Computed values

Within PBE, Hg2ZnS2Se (P3m1) is found to have a lattice parameter along the a axis of 4.157 Å, a c of 10.35 Å, a mass density of 6.533 g/cm3, a nearest-neighbor distance averaged over all atoms of 2.519 Å and a minimum nearest-neighbour distance of 2.476 Å.

Within rev-vdW-DF2, the (11-20) surface of hcp Rh (P63/mmc) (9.5 Å film) (remark: doubtful: it includes the strain energy of another functional's geometry) is found to have a surface energy of 2.8 J/m^2.

TiSnSiO6 (P1) was studied in r2SCAN, where its Sn–neighbour distance averaged over the 4 closest atoms equals 1.965 Å.

An ultrathin sheet of TiHf<sub>2</sub>S<sub>6</sub> was studied in PBEsol, where its E<sub>vac</sub> − E<sub>VBM</sub> equals 6.1 eV.